| Formula | Case | Theory | Remark | Bader charge of the Al atom [e] | Total ligand charge by Bader partitioning [e] | Outward movement of the Al atom [angstrom] | Shortest bond length between the Al atom and the surface [angstrom] | Number of bonds still linking the Al atom to the surface |
|---|---|---|---|---|---|---|---|---|
| fluorinated α-Al2O3(0001) with 10.2 F/nm² | top Al atom (originally bonded to 3 F and 3 O) carrying 1 N2H4, in a rebuilt form of the surface, 1.37 nm² cell | r2SCAN+rVV10 | the surface has many rebuilt forms, and lower ones may exist | 2.60 | 0.06 | 0.02 | 1.76 | 5 |
| alpha-AlF3 (01-12) slab with one surplus AlF3 formula unit on the surface | added Al atom (originally bonded to 5 F) carrying 2 CF3COO (the surface has 2 F fewer), 1.92 nm² cell | r2SCAN+rVV10 | - | 2.63 | -1.73 | 0.49 | 1.79 | 2 |